DFT results

According to HSE06, tetragonal Hf2WSi2 in P4/mbm, tetragonal has a mean atomic volume of 16.5 Å3/atom.
At the PBEsol level, monoclinic Li3Ba2TaN4 in C2/c, monoclinic shows a mean atomic volume of 15.0 Å3/atom.
According to r2SCAN+rVV10, orthorhombic BaNiSi in Cmce, orthorhombic has a mean atomic volume of 23.9 Å3/atom.
According to PET-OMAD-S (machine-learned potential), tetragonal BeCuAgCl4 in I-4, tetragonal has a mean atomic volume of 22.0 Å3/atom.
At the rVV10 level, TaNi2Te3 in P21/m shows a mean atomic volume of 23.5 Å3/atom.
At the TM level, orthorhombic PbGeO4 in Pnc2, orthorhombic shows a mean atomic volume of 11.6 Å3/atom.
At the HISS level, Sc2Mn2PbSi in Imma shows a mean atomic volume of 20.2 Å3/atom.
According to r²SCAN, tetragonal Sc3Co2Pd in P4/mmm, tetragonal has a mean atomic volume of 16.3 Å3/atom.
According to PBEsol, tetragonal Cs2N3Br in P4/mbm, tetragonal has a mean atomic volume of 26.7 Å3/atom.
According to PBEsol, monoclinic CdSr4O5 in C2/m, monoclinic has a mean atomic volume of 16.1 Å3/atom.
According to PBEsol, Nb5W in C2/m has a mean atomic volume of 17.1 Å3/atom.
At the PET-MAD-S 1.6 (machine-learned potential) level, monoclinic Zr2VN2 in C2/m, monoclinic shows a mean atomic volume of 12.8 Å3/atom.
According to HSE06, monoclinic LuSi in P2_1/m, monoclinic has a mean atomic volume of 20.1 Å3/atom.
At the rev-vdW-DF2 level, monoclinic SbSe2 in C2/m, monoclinic shows a mean atomic volume of 27.0 Å3/atom.
According to HSE06, monoclinic Cu2CdSiSe3Te in Cm, monoclinic has a mean atomic volume of 24.0 Å3/atom.
At the PBEsol level, orthorhombic Nb3Co8Al in Pmmm, orthorhombic shows a mean atomic volume of 11.9 Å3/atom.
According to r2SCAN+rVV10, tetragonal BaSrSO in I-4m2, tetragonal has a mean atomic volume of 24.8 Å3/atom.
According to PET-OMAD-S (machine-learned potential), orthorhombic Sn3Ge2 in Imma, orthorhombic has a mean atomic volume of 29.8 Å3/atom.
According to r²SCAN, trigonal Ba3TaNbTiO9 in P3m1, trigonal has a mean atomic volume of 13.5 Å3/atom.
At the r2SCAN+SOC level, orthorhombic TiV6Mo5 in Cmmm, orthorhombic shows a mean atomic volume of 14.4 Å3/atom.
At the r²SCAN level, cubic Ta4Co3Ru5Al4 in P-43m, cubic shows a mean atomic volume of 14.1 Å3/atom.
According to PBEsol, tetragonal Sr4Ca4Si3Ge in I4mm, tetragonal has a mean atomic volume of 30.3 Å3/atom.
According to MACE-MPA-0 (machine-learned potential), orthorhombic Sc4NiPt3Pd4Zn2Cd2 in Fmm2, orthorhombic has a mean atomic volume of 16.6 Å3/atom.
According to PBEsol, orthorhombic ScIn3AlN5 in Imm2, orthorhombic has a mean atomic volume of 14.1 Å3/atom.